Simulation summary

* CuMgYP2 in P3m1: r²SCAN shifted to the HSE06 gap refractive index at long wavelengths 3.33, electronic permittivity 11.1, refractive index at 589 nm 4.54, birefringence at long wavelengths 0.041, birefringence at 589 nm 0.264, onset of direct absorption at 1 per μm 2.13 eV
* V5NaSe8 in Cm: r²SCAN shifted to the HSE06 gap refractive index at long wavelengths 3.56, electronic permittivity 12.7, refractive index at 589 nm 3.23, birefringence at long wavelengths 0.131, birefringence at 589 nm 0.284, onset of direct absorption at 1 per μm 0.96 eV
* Am3Al4LaO12 in C2: r²SCAN shifted to the HSE06 gap refractive index at long wavelengths 2.10, electronic permittivity 4.41, refractive index at 589 nm 2.20, birefringence at long wavelengths 0.104, birefringence at 589 nm 0.174, Abbe number 9.6
* Bi2CdCaSr in Cmc21: r²SCAN+rVV10 shifted to the HSE06 gap refractive index at long wavelengths 3.67, electronic permittivity 13.5, refractive index at 589 nm 4.61, birefringence at long wavelengths 0.544, birefringence at 589 nm 0.083, onset of direct absorption at 1 per μm 0.66 eV